First-principles data

compound; space group; system; method; remark; result
C₄TiV₄; I4/m, #87; -; PET-OMAD-S (machine-learned potential); without LO-TO splitting; highest phonon wavenumber at q = 0 (without LO–TO splitting) 738 cm⁻¹
AgCuSb; F4̄3m, #216; -4.5% biaxial (001) strain at constant perpendicular cell length; DFT-LDA; -; calculated energy gap 0.00 eV